HSE06 gives oxygen vacancy (V_O) close to the interface between amorphous SiO2 and amorphous InGaZnO4 (1.3 Å from interface 1 in a-InGaZnO4, coordinated by 1 Ga and 2 In) (remark: one site in one model; shallow levels aren't counted; a lower structure may be missing) a stable charge across the gap of amorphous InGaZnO4 of 2 e.

TASK gives Ga_Al defect near the interface between amorphous Al2O3 and the amorphous InGaZnO4 beneath it (site in the amorphous InGaZnO4 film, 0.3 Å off interface 1, CN = 5 (O)) (remark: one site in one model; shallow levels aren't counted) a stable charge across the gap of amorphous InGaZnO4 of 0.00 e.